Calculated properties

Crystal & Symmetry & Theory & Result \\
\hline
KFePaO5 & C2/c & r2SCAN+U & magnitude of the Fe spin magnetic moment with spin-orbit coupling 3.19 Bohr magnetons \\
NpB4 & P4/mbm & DFT-r2SCAN & magnitude of the Np spin magnetic moment with spin-orbit coupling 3.09 Bohr magnetons \\
Tl3U3SnS8 & R-3m & r2SCAN+rVV10 & magnitude of the U spin magnetic moment with spin-orbit coupling 1.98 Bohr magnetons; total m_s (with SOC) 6.62 μB per formula unit \\
Li2ReO3 & R-3c & DFT-r2SCAN & magnitude of the Re spin magnetic moment with spin-orbit coupling 1.24 Bohr magnetons \\